Simulation summary

Crystal	Space group	System	Functional	Result
Pt8Ni (100) surface	No. 139	12.3 Å thick	GAM	net spin moment 0.40 μB/atom
CeOBiS2	P4/nmm	-	DFT-PBEsol	density of states within about 0.2 eV of the Fermi energy 1.857 states/eV per atom; electron spin polarization in an energy window around EF 84.66 %; maximum atom-resolved spin moment 0.619 μB
Ca3RhCu	No. 11	-	DFT-PBEsol	V/N 23.8 Å3/atom
B2 PdAl	No. 221	Ga substitutional on Pd (Ga_Pd), sublattice concentration 1/16	TM	density of states within about 0.4 eV of the Fermi energy 0.307 states/eV per atom